monoclinic ZrO2 (P2_1/c, monoclinic), oxygen–zirconium divacancy, charge -3, spin 1/2, on the O site with 3 Zr at a mean 2.09 Å, about C1 symmetry, nucleus: Zr with 7 O at 2.06 to 2.28 Å, 3.39 Å from the atom with the most spin by HSE06 (remark: hardly checked against measurements for such a metal; the orbital term is left out, and may be large; the isotropic part lacks core polarization) => anisotropic component (A∥ − A_iso)/2 of the ⁹¹Zr hyperfine tensor 0.58 MHz
ordered Hf0.5Zr0.5O2 (Pc, monoclinic), oxygen monovacancy next to hydrogen at an interstitial site, polar orthorhombic phase, Hf and Zr in alternate (001) planes, charge -2, spin 1/2, on the O site with 1 Hf and 2 Zr at a mean 2.11 Å, about C1 symmetry, nucleus: Zr with 1 H at 2.10 Å and 6 O at 2.10 to 2.75 Å, 3.17 Å from the atom with the most spin by PBEsol on HSE06 geometries (remark: hardly checked against measurements for such a metal; the orbital term is left out, and may be large; the isotropic part lacks core polarization) => anisotropic component (A∥ − A_iso)/2 of the ⁹¹Zr hyperfine tensor -10.4 MHz